Formula	Case	Functional	Remark	Result
Cl-substituted a-Al$_2$O$_3$ (initially bare, 2.7 O nm⁻² replaced, 2 Cl for each)	reaction O(surface) + 2 HCl(g) → 2 Cl(surface) + H2O(g), surface area of 1.11 nm² per cell	rev-vdW-DF2//r2SCAN+rVV10	not checked against measurements; a rebuilt layer, which a real surface needn't reach; one patch of a glass that a learned potential made	coverage-averaged reaction energy, 0 → this coverage -1.40 eV; mean ΔE$_{rxn}$ from 0.9 nm⁻² up to this coverage -1.07 eV
TiN(100) slab, initially bare, with O surface coverage of 1.4 atoms per square nanometre	reaction 1/2 O2(g) → O(surface), surface area of 0.71 nm² per cell	RPBE//r2SCAN+rVV10	not checked against measurements; a rebuilt layer, which a real surface needn't reach	coverage-averaged reaction energy, 0 → this coverage -2.90 eV
HF-adsorbed bixbyite In$_2$O$_3$(111) (10.1 HF/nm², initially bare)	reaction HF(g) → HF(surface, split or whole), surface area of 1.78 nm² per cell	r2SCAN+rVV10	not checked against measurements; a rebuilt layer, which a real surface needn't reach	coverage-averaged reaction energy, 0 → this coverage -1.42 eV; mean ΔE$_{rxn}$ from 6.8 nm⁻² up to this coverage -1.14 eV
initially bare wurtzite ZnO(10-10), after adsorbing 4.5 HCl per nm²	reaction HCl(g) → HCl(surface, split or whole), 1.34 nm² cell	rev-vdW-DF2//r2SCAN+rVV10	not checked against measurements	coverage-averaged reaction energy, 0 → this coverage -2.04 eV; mean ΔE$_{rxn}$ from 3.0 nm⁻² up to this coverage -1.97 eV
initially bare Al(100), after adsorbing 0.8 O per nm²	reaction O(g) → O(surface), 1.27 nm² cell	rev-vdW-DF2//r2SCAN+rVV10	r2SCAN+rVV10 missed its lab check; a rebuilt layer, which a real surface needn't reach	coverage-averaged reaction energy, 0 → this coverage -7.28 eV
InP(110) slab with 2.0 HF per nm² adsorbed on its originally bare surface	reaction HF(g) → HF(surface, split or whole), surface area of 1.47 nm² per cell	HSE06//r2SCAN+rVV10	r2SCAN+rVV10 missed its lab check on metals; a rebuilt layer, which a real surface needn't reach	coverage-averaged reaction energy, 0 → this coverage -0.85 eV; mean ΔE$_{rxn}$ from 0.7 nm⁻² up to this coverage -0.92 eV
β-Si$_3$N$_4$(0001) slab functionalized with F (6.0 nm⁻²) and NH (6.0 nm⁻²), with HF subsequently adsorbed at 1.3 nm⁻²	reaction HF(g) → HF(surface, split or whole), surface area of 1.50 nm² per cell	rev-vdW-DF2//r2SCAN+rVV10	not checked against measurements; a rebuilt layer, which a real surface needn't reach	coverage-averaged reaction energy, 0 → this coverage -0.82 eV; mean ΔE$_{rxn}$ from 0.7 nm⁻² up to this coverage -1.33 eV
initially bare Ge(100), with buckled dimers (p(2×2)), after adsorbing 12.5 O per nm²	reaction H2O(g) → O(surface) + H2(g), 1.28 nm² cell	rev-vdW-DF2//r2SCAN+rVV10	r2SCAN+rVV10 missed its lab check on metals; a rebuilt layer, which a real surface needn't reach	coverage-averaged reaction energy, 0 → this coverage -0.22 eV
rearranged form of hydroxylated hexagonal La2O3(0001), with OH, after replacing 7.5 OH per nm² by F	reaction OH(surface) + HF(g) → F(surface) + H2O(g), 1.20 nm² cell	rev-vdW-DF2//r2SCAN+rVV10	not checked against measurements	coverage-averaged reaction energy, 0 → this coverage -0.78 eV; mean ΔE$_{rxn}$ from 5.0 nm⁻² up to this coverage -0.70 eV
initially bare diamond(100), with symmetric dimers (2×1), after adsorbing 2.0 F per nm²	reaction F(g) → F(surface), 1.01 nm² cell	RPBE//r2SCAN+rVV10	r2SCAN+rVV10 missed its lab check on metals; r2SCAN+rVV10's magnetism here may be an artefact	coverage-averaged reaction energy, 0 → this coverage -4.47 eV
bare Ir(111) following iodine adsorption, 3.9 × 10¹⁴ cm⁻² I added	reaction HI(g) → I(surface) + 1/2 H2(g), surface area of 0.76 nm² per cell	r2SCAN+rVV10	this method missed its lab check	coverage-averaged reaction energy, 0 → this coverage -2.13 eV
AlN(10-10), with one OH on each top Al and one H on each top N, after replacing 1.1 OH per nm² by Cl	reaction OH(surface) + HCl(g) → Cl(surface) + H2O(g), surface area of 0.93 nm² per cell	r2SCAN+rVV10	not checked against measurements; the starting surface has a lower form	coverage-averaged reaction energy, 0 → this coverage -0.19 eV
bare Cu(110) following bromine adsorption, 2.8 × 10¹⁴ cm⁻² Br added	reaction Br(g) → Br(surface), surface area of 0.72 nm² per cell	rev-vdW-DF2//r2SCAN+rVV10	r2SCAN+rVV10 missed its lab check	coverage-averaged reaction energy, 0 → this coverage -3.27 eV
initially clean rutile SnO$_2$(110) with 1.6 O atoms per nm² each replaced by 2 Cl atoms	reaction O(surface) + Cl2(g) → 2 Cl(surface) + 1/2 O2(g), surface area of 1.29 nm² per cell	HSE06//r2SCAN+rVV10	not checked against measurements; sensitive to the slab's thickness	coverage-averaged reaction energy, 0 → this coverage -1.39 eV
initially bare α-quartz SiO2(0001), closed by siloxane bridges, after adsorbing 2.8 HF per nm²	reaction HF(g) → HF(surface, split or whole), 1.44 nm² cell	HSE06//r2SCAN+rVV10	not checked against measurements; a rebuilt layer, which a real surface needn't reach	coverage-averaged reaction energy, 0 → this coverage -1.13 eV; mean ΔE$_{rxn}$ from 1.4 nm⁻² up to this coverage -1.03 eV
bare Ni(100) following nitrogen adsorption, 16.7 × 10¹⁴ cm⁻² N added	reaction 1/2 N2(g) → N(surface), surface area of 0.96 nm² per cell	RPBE//r2SCAN+rVV10	r2SCAN+rVV10 missed its lab check; a rebuilt layer, which a real surface needn't reach; its electronic state is in doubt	coverage-averaged reaction energy, 0 → this coverage 0.16 eV; mean ΔE$_{rxn}$ from 12.5 nm⁻² up to this coverage 0.29 eV
structurally rearranged, initially clean (001) face of monoclinic HfO$_2$ that has adsorbed 8.5 HCl molecules per square nanometer	reaction HCl(g) → HCl(surface, split or whole), surface area of 1.05 nm² per cell	r2SCAN+rVV10	not checked against measurements; a rebuilt layer, which a real surface needn't reach	coverage-averaged reaction energy, 0 → this coverage -1.50 eV; mean ΔE$_{rxn}$ from 5.7 nm⁻² up to this coverage -0.89 eV
bare Mo(110) following fluorine adsorption, 4.8 × 10¹⁴ cm⁻² F added	reaction F(g) → F(surface), surface area of 0.84 nm² per cell	RPBE//r2SCAN+rVV10	r2SCAN+rVV10 missed its lab check	coverage-averaged reaction energy, 0 → this coverage -4.66 eV
Si0.5Ge0.5(100)-(2×1), with one H on each dimer atom, after replacing 1.6 H per nm² by I	reaction H(surface) + HI(g) → I(surface) + H2(g), 1.23 nm² cell	HSE06//r2SCAN+rVV10	r2SCAN+rVV10 missed its lab check on metals; one random arrangement of the alloy	coverage-averaged reaction energy, 0 → this coverage -0.78 eV; mean ΔE$_{rxn}$ from 0.8 nm⁻² up to this coverage -0.77 eV
F adsorbed at 4.0 nm⁻² on Ru(0001) bearing a 0.25 ML (2×2) adlayer of hcp-site O	reaction F(g) → F(surface), surface area of 1.01 nm² per cell	RPBE//r2SCAN+rVV10	r2SCAN+rVV10 missed its lab check	coverage-averaged reaction energy, 0 → this coverage -3.63 eV
GaN(10$\bar{1}$0) slab, initially bare, with F surface coverage of 18.3 atoms per square nanometre	reaction HF(g) → F(surface) + 1/2 H2(g), surface area of 0.99 nm² per cell	rev-vdW-DF2//r2SCAN+rVV10	not checked against measurements; a rebuilt layer, which a real surface needn't reach	coverage-averaged reaction energy, 0 → this coverage -0.37 eV
surface of amorphous InGaZnO$_4$, initially clean, with HBr adsorbed at an areal density of 7.7 nm⁻²	reaction HBr(g) → HBr(surface, split or whole), surface area of 1.16 nm² per cell	HSE06//r2SCAN+rVV10	not checked against measurements; a rebuilt layer, which a real surface needn't reach; one patch of a glass that a learned potential made	coverage-averaged reaction energy, 0 → this coverage -1.61 eV; mean ΔE$_{rxn}$ from 6.0 nm⁻² up to this coverage -0.97 eV
Si(110)-H surface (one H on each top Si atom) at an adsorbed HCl coverage of 3.2 per nm²	reaction HCl(g) → HCl(surface, split or whole), surface area of 1.25 nm² per cell	r2SCAN+rVV10	this method missed its lab check on metals; a rebuilt layer, which a real surface needn't reach	coverage-averaged reaction energy, 0 → this coverage -0.64 eV; mean ΔE$_{rxn}$ from 2.4 nm⁻² up to this coverage -0.49 eV
a-TiO$_2$(101) (a = anatase), initially bare, with 2.6 O per nm² each replaced by 2 Cl	reaction O(surface) + Cl2(g) → 2 Cl(surface) + 1/2 O2(g), surface area of 1.16 nm² per cell	HSE06//r2SCAN+rVV10	not checked against measurements	coverage-averaged reaction energy, 0 → this coverage -0.04 eV